With r²SCAN-D4//ωB97X-D3(BJ), we obtain for dissociative ionization of gas-phase Al(SiH3)Cl2 by electron impact to give Al(SiH3)Cl⁺ + Cl + 2e⁻ (remark: not checked against measurements) a 0 K thermochemical limit for the reaction of 11.86 eV.
With PBE0-D3(BJ)//ωB97X-D3(BJ), we obtain for electron-impact cracking of HfCl3(NSi2H6) gas to HfCl3⁺ + NSi2H6 + 2e⁻ (remark: not checked against measurements) a 0 K thermochemical limit for the reaction of 12.66 eV.
Calculations on the gas-phase dissociative electron attachment e⁻ + GaH2Ph → GaH2⁻ + Ph with B2GP-PLYP-D3(BJ)//ωB97X-D3(BJ) (remark: not checked against measurements) yield a 0 K thermochemical limit for the reaction of 2.74 eV.
Calculations on the gas-phase dissociative electron attachment e⁻ + BMeCl → BCl⁻ + CH3 with B2GP-PLYP-D3(BJ)//ωB97X-D3(BJ) (remark: not checked against measurements) yield a 0 K thermochemical limit for the reaction of 2.89 eV.
Calculations on the gas-phase dissociative ionization e⁻ + InBr3 → InBr2⁺ + Br + 2 e⁻ with B2GP-PLYP-D3(BJ)//ωB97X-D3(BJ) (remark: not checked against measurements) yield a 0 K thermochemical limit for the reaction of 10.92 eV.
With PBE0-D3(BJ)//ωB97X-D3(BJ), we obtain for the gas-phase dissociative electron attachment e⁻ + RhCp → Rh⁻ + Cp (remark: not checked against measurements; an atom's spin-orbit lowering may be too small) a 0 K thermochemical limit for the reaction of 2.17 eV.
With PBE0-D3(BJ)//ωB97X-D3(BJ), we obtain for the gas-phase dissociative electron attachment e⁻ + HfMeCl2 → HfMeCl⁻ + Cl (remark: not checked against measurements) a 0 K thermochemical limit for the reaction of 4.52 eV.
Calculations on the gas-phase dissociative ionization e⁻ + GaF2 → GaF⁺ + F + 2 e⁻ with CCSD(T)//ωB97X-D3(BJ) (remark: not checked against measurements) yield a 0 K thermochemical limit for the reaction of 13.51 eV.
Calculations on the HfCl2(NiPr2)⁻ + Cl dissociation channel of electron attachment to an isolated HfCl3(NiPr2) molecule with PBE0-D3(BJ)//ωB97X-D3(BJ) (remark: not checked against measurements) yield a 0 K thermochemical limit for the reaction of 4.65 eV.
Calculations on the gas-phase dissociative ionization e⁻ + GeMe(OH)3 → GeMe(OH)2⁺ + OH + 2 e⁻ with CCSD(T)//ωB97X-D3(BJ) (remark: not checked against measurements) yield a 0 K thermochemical limit for the reaction of 11.59 eV.
With r²SCAN-D4//ωB97X-D3(BJ), we obtain for the gas-phase dissociative ionization e⁻ + dmae → CH2NMe2⁺ + HCHO + 2 e⁻ (parent molecule: 2-dimethylaminoethoxyl radical) (remark: not checked against measurements) a 0 K thermochemical limit for the reaction of 6.11 eV.
With PBE0-D3(BJ)//ωB97X-D3(BJ), we obtain for the electron-induced cleavage of a free WF2(OH) molecule into neutral WF2, the OH⁺ fragment ion and 2 outgoing electrons (remark: not checked against measurements; a ground state's spin is unsure) a 0 K thermochemical limit for the reaction of 17.47 eV.
Calculations on the gas-phase dissociative electron attachment e⁻ + NHiPr → (CH3)2CNH + H⁻ (parent molecule: isopropylaminyl radical) with r²SCAN-D4//ωB97X-D3(BJ) (remark: not checked against measurements) yield a 0 K thermochemical limit for the reaction of 0.44 eV.
Calculations on the gas-phase dissociative ionization e⁻ + AlMe2Br → AlMe2 + Br⁺ + 2 e⁻ with B2GP-PLYP-D3(BJ)//ωB97X-D3(BJ) (remark: not checked against measurements) yield a 0 K thermochemical limit for the reaction of 16.21 eV.
Calculations on the gas-phase dissociative ionization e⁻ + SiCl2(OiPr) → SiCl2 + OiPr⁺ (rearranged) + 2 e⁻ with B2GP-PLYP-D3(BJ)//ωB97X-D3(BJ) (remark: not checked against measurements) yield a 0 K thermochemical limit for the reaction of 8.81 eV.
Calculations on the electron-induced loss of a singly charged fluorine cation from gas-phase IrF2(OH) leaving neutral IrF(OH) and 2 free electrons with r²SCAN-D4//ωB97X-D3(BJ) (remark: not checked against measurements) yield a 0 K thermochemical limit for the reaction of 21.21 eV.
Calculations on the dissociative attachment process e + GaCl(OH)2 → Cl⁻ + Ga(OH)2 in the gas phase with ωB97M-V//ωB97X-D3(BJ) (remark: not checked against measurements) yield a 0 K thermochemical limit for the reaction of 0.68 eV.
With ωB97M-V//ωB97X-D3(BJ), we obtain for the gas-phase dissociative ionization e⁻ + MnS → Mn + S⁺ + 2 e⁻ (remark: not checked against measurements) a 0 K thermochemical limit for the reaction of 13.10 eV.
With B2GP-PLYP-D3(BJ)//ωB97X-D3(BJ), we obtain for the gas-phase dissociative electron attachment e⁻ + Rh(thd)(CO) → Rh(CO) + thd⁻ (thd: 2,2,6,6-tetramethyl-3,5-heptanedionato) (remark: not checked against measurements) a 0 K thermochemical limit for the reaction of 0.72 eV.
With r²SCAN-D4//ωB97X-D3(BJ), we obtain for electron-induced dipolar dissociation of gaseous (AlF3)2 to AlF3⁺ + AlF3⁻ (remark: not checked against measurements) a 0 K thermochemical limit for the reaction of 14.86 eV.
With r²SCAN-D4//ωB97X-D3(BJ), we obtain for the gas-phase dissociative ionization e⁻ + AlCl2(NHtBu) → AlCl2 + NHtBu⁺ (rearranged) + 2 e⁻ (remark: not checked against measurements) a 0 K thermochemical limit for the reaction of 9.05 eV.
With B2GP-PLYP-D3(BJ)//ωB97X-D3(BJ), we obtain for the gas-phase ion-pair formation e⁻ + BHFCl → BHF⁺ + Cl⁻ + e⁻ (remark: not checked against measurements) a 0 K thermochemical limit for the reaction of 9.65 eV.
With PBE0-D3(BJ)//ωB97X-D3(BJ), we obtain for the gas-phase dissociative electron attachment e⁻ + HfCl(NMe2) → Hf(NMe2) + Cl⁻ (remark: not checked against measurements; the spin-orbit correction may lower a closed shell slightly too much) a 0 K thermochemical limit for the reaction of 1.65 eV.
With PBE0-D3(BJ)//ωB97X-D3(BJ), we obtain for the gas-phase dissociative ionization e⁻ + TaO(OMe) → Ta(OMe)⁺ + O + 2 e⁻ (remark: not checked against measurements; a ground state's spin is unsure) a 0 K thermochemical limit for the reaction of 14.42 eV.
With ωB97M-V//ωB97X-D3(BJ), we obtain for dissociative electron attachment to gas-phase SnCl(NH2)2 producing SnCl(NH2)⁻ and NH2 (remark: not checked against measurements) a 0 K thermochemical limit for the reaction of 0.33 eV.
Calculations on the gas-phase dissociative electron attachment e⁻ + Rh(CNMe) → Rh⁻ + CNMe (CNMe: methyl isocyanide) with CCSD(T)//ωB97X-D3(BJ) (remark: not checked against measurements; some of this molecule's thresholds have a large triples correction; an atom's spin-orbit lowering may be too small) yield a 0 K thermochemical limit for the reaction of 1.01 eV.
Calculations on the gas-phase dissociative ionization e⁻ + FeCpH(CO)2 → FeCpH(CO) + CO⁺ + 2 e⁻ with PBE0-D3(BJ)//ωB97X-D3(BJ) (remark: not checked against measurements; the double hybrid and the other functionals disagree) yield a 0 K thermochemical limit for the reaction of 15.69 eV.
With CCSD(T)//ωB97X-D3(BJ), we obtain for dissociative ionization of gas-phase NbOBr by electron impact to give NbO⁺ + Br + 2e⁻ (remark: not checked against measurements; some of this molecule's thresholds have a large triples correction) a 0 K thermochemical limit for the reaction of 11.00 eV.
With B2GP-PLYP-D3(BJ)//ωB97X-D3(BJ), we obtain for the gas-phase ion-pair formation e⁻ + Zr(vinyl)4 → Zr(vinyl)3⁺ (rearranged) + C2H3⁻ + e⁻ (remark: not checked against measurements) a 0 K thermochemical limit for the reaction of 8.45 eV.
With r²SCAN-D4//ωB97X-D3(BJ), we obtain for the gas-phase ion-pair formation e⁻ + InH2(NMe2) → InH2⁺ + NMe2⁻ + e⁻ (remark: not checked against measurements) a 0 K thermochemical limit for the reaction of 8.86 eV.
Calculations on the gas-phase dissociative electron attachment e⁻ + AsH2(NHMe) → AsH2 + NHMe⁻ with ωB97M-V//ωB97X-D3(BJ) (remark: not checked against measurements) yield a 0 K thermochemical limit for the reaction of 2.10 eV.
With B2GP-PLYP-D3(BJ)//ωB97X-D3(BJ), we obtain for the gas-phase dissociative electron attachment e⁻ + TaCl2(OMe) → TaCl(OMe)⁻ + Cl (remark: not checked against measurements; a ground state's spin is unsure) a 0 K thermochemical limit for the reaction of 3.90 eV.